At the AM05 level, Ca2HfSnO6 in C2/m, no. 12 shows an atomic volume of 13 Å3/atom.